Calculations on Ag2CeN2 (P-3m1) with PET-OMat-S (machine-learned potential) yield a VRH shear modulus G of 45.94 GPa, a VRH-averaged elastic modulus E of 120.8 GPa, an elastic constant C11 of 196.4 GPa, an elastic constant C12 of 84.96 GPa, an elastic constant C13 of 83.26 GPa and an elastic constant C33 of 118.3 GPa. Calculations on niobium monosulfide (NbS) (P-6m2) (+0.75% biaxial strain in the (0001) plane) with DFT-LDA yield a D(E) averaged from about 0.2 eV below to about 0.2 eV above E_F of 0.586 states/eV per atom, a mean Fermi velocity ⟨v_F⟩ of 5.842 10⁵ m/s, an E_strained − E_unstrained of 1.600 meV/atom and an average in-plane normal stress (+ tensile, − compressive) of 2.475 GPa. Calculations on EuHgPb (P63mc) with HSE06 hybrid DFT yield a V/N of 29.8 Å^3/atom. Calculations on Co2Se3 (P21/m) (+0.5% uniaxial strain along [001]) with AM05 yield a D(E) averaged from about 0.2 eV below to about 0.2 eV above E_F of 0.759 states/eV per atom. With DFT (PBEsol), we obtain for ScZrRuIn (P4mm) a minimum optical phonon frequency ω_min at the Γ point (imaginary modes negative) of 107.3 1/cm. With DFT-LDA, we obtain for VPt3Zn2 (P4/mmm) (+1.6% biaxial strain in the (001) plane) a calculated E_gap of 0.00 eV. Calculations on OsCuC5N6O (I4mm) with DD-RSH-CAM yield a total magnetic moment per atom of 0.07 Bohr magnetons per atom. Calculations on Cu2NiMoO6 (R3) (on the lattice of Mn2NiMoO6) with r2SCAN meta-GGA yield a D(E) averaged from about 0.2 eV below to about 0.2 eV above E_F of 0.703 states/eV per atom, a spin polarization near the Fermi level of 18.27 % and a maximum local spin moment of 1.516 Bohr magnetons. With DFT (PBEsol), we obtain for Hf6TiMnPd4 (I4mm) (+4.5% shear strain between [110] and [001]) (remark: not the ground state) an average nearest-neighbor distance ⟨d_NN⟩ of 2.721 Å, a smallest first-neighbour distance of titanium of 2.614 Å and a distance from titanium to the furthest atom in its first coordination sphere of 3.385 Å. With r2SCAN meta-GGA, we obtain for Pd8CuAuIn6 (I4/mmm) (-1.5% uniaxial strain along [100]) a unit cell dimension c of 25.60 Å, a ρ of 11.13 g cm⁻³, an average nearest-neighbor distance ⟨d_NN⟩ of 2.775 Å, a smallest first-neighbour distance of gold of 2.743 Å, a distance from gold to the furthest atom in its first coordination sphere of 3.240 Å and an average Poisson strain of 0.617 %. With HSE06 hybrid DFT, we obtain for Sc2NiAl3 (R-3m) a minimum optical phonon frequency ω_min at the Γ point (imaginary modes negative) of 134.4 1/cm. With r2SCAN+rVV10, we obtain for Lu2NiO4 (Fmmm) a total magnetic moment per atom of 0.00 Bohr magnetons per atom.